YInS2 (yttrium indium sulfide) (No. 194)
functional: DFT (PBEsol)
mean electron mass: 0.40 electron masses

LiNbO3-type TiMgO3 (No. 161)
functional: HSE06 hybrid DFT
mean electron mass: 1.71 electron masses

HgZnS2 (I-42d)
functional: DFT (PBEsol)
mean electron mass: 0.07 electron masses

LiZrIrPb intermetallic (No. 216)
functional: vdW-DF-cx
mean electron mass: 1.17 electron masses

Cu2TaNbO6 (C2/m)
functional: DFT (PBEsol)
remark: doubtful
mean electron mass: 1.68 electron masses

CdCs2GeCl6 (No. 225)
functional: mBJ
mean electron mass: 0.38 electron masses

Mg4ZnO5 (magnesium zinc oxide) (No. 139)
functional: SCAN+rVV10
mean electron mass: 0.38 electron masses

SrGa2O4 (P21)
functional: HSE06 hybrid DFT
mean electron mass: 0.38 electron masses

BaSr2MgTe4 (barium strontium magnesium telluride) (No. 10)
functional: DFT (PBEsol)
mean electron mass: 0.17 electron masses

AuInI4 (gold indium iodide) (No. 82)
functional: r2SCAN meta-GGA
mean electron mass: 0.39 electron masses

Ca2WSe5 (calcium tungsten selenide) (No. 5)
functional: TASK
mean electron mass: 1.54 electron masses

AlScCuAgS4 (No. 82)
functional: r²SCAN+D3(BJ)
mean electron mass: 1.60 electron masses